{"formula": "a-InGaZnO4 (cooling rate 270 K/ps)", "case": "O atom (bonded to 1 In, 1 Ga and 2 Zn; 3.67 Å from the defect) at an O vacancy (charge 0; the missing O was bonded to 2 In and 1 Ga; nearest metals Ga at 1.6 Å, In at 1.7 Å, In at 2.5 Å, In at 3.5 Å and In at 3.5 Å)", "xc": "r2SCAN meta-GGA", "remark": "such values missed their lab check; a learned potential made the glass", "NQCC C_Q for ¹⁷O [MHz]": -1.90, "quadrupolar asymmetry parameter η_Q": 0.31}